Crystal & Space group & Method & In$_{2}$Ga$_{2}$AsSb$_{3}$–In$_{2}$Al$_{2}$AsSb$_{3}$ mixing energy (Amm2 endmembers as reference) [meV atom⁻¹] \\
\hline
In2AlGaAsSb3 & Amm2 & LAK & 7.516 \\